Simulation summary

InScO3 (C2/m) | GGA-PBEsol | formation energy from the elements -2.5 eV per atom
KLuTi2O6 (Amm2) | GGA-PBE | formation energy from the elements -3.0 eV per atom
W2CO (P-6m2) | GGA-PBE | formation energy from the elements -0.3 eV per atom
ZnSnCu2O4 (I4mm) | GGA-PBE (remark: doubtful: it includes the strain energy of another functional's geometry) | formation energy from the elements -0.8 eV per atom
Ba3Mn4Si16 (I4/mmm) | GGA-PBE | formation energy from the elements -0.1 eV per atom
Zr2TiSnS8 (C2/m), C2/m order with 33% unlike pairs | r2SCAN+rVV10 (remark: doubtful: it includes the strain energy of another functional's geometry) | formation energy from the elements -1.4 eV per atom
Pt3Ni2Ge2Si3 (Cmmm) | PBE+D3(BJ) | formation energy from the elements -0.3 eV per atom
Mn6AlBSb (P-6), spins ferromagnetic | WC (remark: doubtful: it includes the strain energy of another functional's geometry) | formation energy from the elements 0.0 eV per atom
C15 ZrFe2 | GGA-PBEsol (remark: doubtful: it includes the strain energy of another functional's geometry) | formation energy from the elements -0.3 eV per atom; vs experimental value: formation enthalpy = -75 kJ/mol
Li2ZnSnS4 (I-4) | r²SCAN | formation energy from the elements -1.1 eV per atom
Pb2SSe (P4/nmm) | rVV10 | formation energy from the elements -0.6 eV per atom
Zn5S4Se (R3m) | GGA-PBEsol | formation energy from the elements -0.8 eV per atom
InSbTe3 (R3m) | rev-vdW-DF2 (remark: doubtful: it includes the strain energy of another functional's geometry) | formation energy from the elements -0.2 eV per atom
SnTi2SiO8 (Cmm2) | SevenNet-0+D3(BJ) (machine-learned potential) | formation energy from the elements -2.6 eV per atom
Ti2CuAl (P4/mmm) | TPSS (remark: doubtful: it includes the strain energy of another functional's geometry) | formation energy from the elements -0.2 eV per atom
BaPbTi2O6 (P4/mmm) | r²SCAN | formation energy from the elements -3.0 eV per atom
W2O3Te3 (Cmm2) | GGA-PBE (remark: doubtful: it includes the strain energy of another functional's geometry) | formation energy from the elements -0.8 eV per atom
3R-tungsten disulphide | r2SCAN+rVV10 | formation energy from the elements -1.0 eV per atom; vs experimental value: WS2 (C7, P63/mmc): formation enthalpy = -259.4 kJ/mol (298.15 K)
Sr4Te3Se (Pm-3m) | SevenNet-l3i5 (machine-learned potential) | formation energy from the elements -1.8 eV per atom
TmNdV4Fe13 (R3m) | GGA-PBE | formation energy from the elements 0.0 eV per atom
Pb5OS4 (I4/mmm) | LDA | formation energy from the elements -0.6 eV per atom
InBSF4 (F-43m) | SevenNet-l3i5 (machine-learned potential) | formation energy from the elements -1.9 eV per atom
RuMoGeSi3 (P4mm) | PET-OMat-S (machine-learned potential) | formation energy from the elements -0.3 eV per atom
GdGa3B4O12 (R32) | GGA-PBE | formation energy from the elements -2.4 eV per atom
Sn5Cd3O8 (Cm) | r2SCAN+rVV10 (remark: doubtful: it includes the strain energy of another functional's geometry) | formation energy from the elements -1.2 eV per atom
Y2SSe2 (P-6m2) | GGA-PBE (remark: doubtful: it includes the strain energy of another functional's geometry) | formation energy from the elements -1.7 eV per atom
CaTi4Se8 (R-3m) | GGA-PBE | formation energy from the elements -1.3 eV per atom
Nb3VC2N2 (R3m) | LAK (remark: doubtful: it includes the strain energy of another functional's geometry) | formation energy from the elements -0.8 eV per atom
NbBSi2 (R3m) | GGA-PBE | formation energy from the elements 0.1 eV per atom
Na4Tl2Cr2O7 (P2/c) | PBE+U | formation energy from the elements -1.7 eV per atom
RbLaTi2O6 (P4/mmm) | GGA-PBE | formation energy from the elements -3.0 eV per atom
Al5InN6 (P2/m) | GGA-PBE (remark: doubtful: it includes the strain energy of another functional's geometry) | formation energy from the elements -0.9 eV per atom